According to PBEsol, Sc2Co5IrB4 (Cmmm) has a transverse speed of sound in a polycrystal of 4.024 km/s and an elastic Debye temperature of 610.3 K. According to MACE-MPA-0+D3(BJ) (machine-learned potential), Ba3In2As2P2 (C2) has a transverse speed of sound in a polycrystal of 2.066 km/s and an elastic Debye temperature of 219.4 K. At the PET-MAD-S 1.6 (machine-learned potential) level, Ir$_4$Bi$_4$SeS$_3$ (R3, no. 146) shows a transverse speed of sound in a polycrystal of 2.562 km/s and an elastic Debye temperature of 310.9 K. According to PBEsol, YNbO$_4$ (P2/c, no. 13) has a transverse speed of sound in a polycrystal of 3.514 km/s and an elastic Debye temperature of 510.9 K. According to Stillinger-Weber (force field), CdZn5STe2Se3 (Cm) has a transverse speed of sound in a polycrystal of 2.434 km/s and an elastic Debye temperature of 277.2 K. According to HISS, Ba$_4$CuAuO$_4$Cl$_2$ (C2/m, no. 12) has a transverse speed of sound in a polycrystal of 1.782 km/s and an elastic Debye temperature of 203.0 K. According to PBEsol, Ra$_3$SrO$_4$ (Cmmm, no. 65) has a transverse speed of sound in a polycrystal of 2.115 km/s and an elastic Debye temperature of 253.2 K. At the PBEsol level, Zn$_4$S$_2$SeTe (Cm, no. 8) shows a transverse speed of sound in a polycrystal of 2.393 km/s and an elastic Debye temperature of 284.1 K. At the PET-OMAD-S (machine-learned potential) level, Ta$_2$AsP$_3$ (P1, no. 1) shows a transverse speed of sound in a polycrystal of 3.312 km/s and an elastic Debye temperature of 432.6 K. According to PBEsol, AcInS$_2$ (P2$_1$/m, no. 11) has a transverse speed of sound in a polycrystal of 2.218 km/s and an elastic Debye temperature of 251.2 K. At the PET-OMAD-S (machine-learned potential) level, Cu$_2$TlInSe$_4$ (I$\bar{4}$, no. 82) shows a transverse speed of sound in a polycrystal of 1.721 km/s and an elastic Debye temperature of 198.1 K. At the PET-OMat-S (machine-learned potential) level, Sc$_6$AlGaN$_2$ (Fm$\bar{3}$m, no. 225) shows a transverse speed of sound in a polycrystal of 4.782 km/s and an elastic Debye temperature of 608.9 K. According to HSE06, Mg$_2$As$_2$S$_4$BrCl (Cm, no. 8) has a transverse speed of sound in a polycrystal of 2.378 km/s and an elastic Debye temperature of 275.6 K. According to PBEsol, Sr$_2$YAlAg$_2$Se$_6$ (Cm, no. 8) has a transverse speed of sound in a polycrystal of 2.169 km/s and an elastic Debye temperature of 250.8 K. At the PBEsol level, MgHg$_2$S$_3$ (Cc, no. 9) shows a transverse speed of sound in a polycrystal of 1.659 km/s and an elastic Debye temperature of 192.2 K. According to PBEsol, FeGa$_2$Te$_4$ (P$\bar{4}$2m, no. 111) (remark: not the ground state) has a transverse speed of sound in a polycrystal of 1.790 km/s and an elastic Debye temperature of 193.0 K. At the PBEsol level, Be$_2$SiCN$_4$ (I2$_1$2$_1$2$_1$, no. 24) shows a transverse speed of sound in a polycrystal of 7.442 km/s and an elastic Debye temperature of 1255 K. At the SevenNet-0 (machine-learned potential) level, Sc$_6$TaNbO$_2$ (Fm$\bar{3}$m, no. 225) shows a transverse speed of sound in a polycrystal of 3.744 km/s and an elastic Debye temperature of 479.0 K. At the MACE-MPA-0 (machine-learned potential) level, HfTiMoPt (I4/mmm, no. 139) shows a transverse speed of sound in a polycrystal of 2.289 km/s and an elastic Debye temperature of 297.1 K. At the PBEsol+D3 level, AgAuAl$_2$S$_4$ (I$\bar{4}$, no. 82) shows a transverse speed of sound in a polycrystal of 1.686 km/s and an elastic Debye temperature of 209.1 K. According to PBEsol, Ge4RuP4 (P1) has a transverse speed of sound in a polycrystal of 3.816 km/s and an elastic Debye temperature of 480.7 K. At the PBEsol level, InGaAlP3 (P3m1) shows a transverse speed of sound in a polycrystal of 3.303 km/s and an elastic Debye temperature of 391.1 K. At the Stillinger-Weber (force field) level, ZnCd$_5$S$_4$Te$_2$ (P1, no. 1) shows a transverse speed of sound in a polycrystal of 2.467 km/s and an elastic Debye temperature of 273.6 K. According to PBEsol, NaRuPb2O6 (R3) has a transverse speed of sound in a polycrystal of 1.997 km/s and an elastic Debye temperature of 279.2 K.